Task: estimate the r²SCAN+D3(BJ) result for orthorhombic sulfur dioxide in Aea2 (at p = 2 GPa).
Answer: lowest optical-branch frequency at the BZ center (negative for an imaginary mode) 83.74 cm-1

Task: estimate the DFT (LDA) result for CdHgSTe in Pmm2.
Answer: lowest optical-branch frequency at the BZ center (negative for an imaginary mode) 13.44 cm-1

Task: estimate the DFT-PBEsol result for tetragonal MoTi₂In in P4/mmm.
Answer: lowest optical-branch frequency at the BZ center (negative for an imaginary mode) 135.1 cm-1, ρab (phonon-limited, 300 K) 31.60 uOhm cm, 300 K lattice-scattering resistivity along c 40.29 uOhm cm, e-ph coupling constant 0.495 and electronic mean free path at T = 300 K 4.613 nm

Task: estimate the PET-OMat-S (machine-learned potential) result for cubic BiFePbSrO₆ in F4̄3m (remark: not the ground state).
Answer: lowest optical-branch frequency at the BZ center (negative for an imaginary mode) -174.0 cm-1

Task: estimate the DFT-r2SCAN result for rhombohedral La₂SH₄ in R3̄m.
Answer: lowest optical-branch frequency at the BZ center (negative for an imaginary mode) 84.21 cm-1, orientationally averaged electronic relative permittivity εr,∞ 6.283, direction-averaged n(0) 2.506 and double refraction (ne − no) -0.097

Q: What does SevenNet-0 (machine-learned potential) give for tetragonal Ni₂PtHf in P4/mmm (in the HfPtPd₂ lattice)?
A: The lowest optical-branch frequency at the BZ center (negative for an imaginary mode) is 59.27 cm-1.

Q: What does PET-MAD-S 1.6 (machine-learned potential) give for tetragonal ZnAgCuPt in P4mm?
A: The lowest optical-branch frequency at the BZ center (negative for an imaginary mode) is 94.25 cm-1.

Q: What does rVV10 give for rhombohedral Ge₂Sc₂S₂Te₃ in R3m?
A: The lowest optical-branch frequency at the BZ center (negative for an imaginary mode) is 36.71 cm-1.

Task: estimate the PET-OMAD-S+D3(BJ) (machine-learned potential) result for monoclinic Zn₂CaPBr₃ in Pm.
Answer: lowest optical-branch frequency at the BZ center (negative for an imaginary mode) 47.90 cm-1

Task: estimate the DFT-PBEsol result for triclinic Al₂Be₂Si₂P₅N in P1 (uniaxial strain ∥ [100]: -3.6%).
Answer: lowest optical-branch frequency at the BZ center (negative for an imaginary mode) 114.6 cm-1

Task: estimate the DFT-r2SCAN result for tetragonal Ag₄Ti₃Sc in I4mm.
Answer: lowest optical-branch frequency at the BZ center (negative for an imaginary mode) 71.26 cm-1

Q: What does DFT-HSE06 give for HfZrV2Ge2 in I4mm (on the lattice of HfZrNb2Ge2)?
A: The lowest optical-branch frequency at the BZ center (negative for an imaginary mode) is 98.84 cm-1.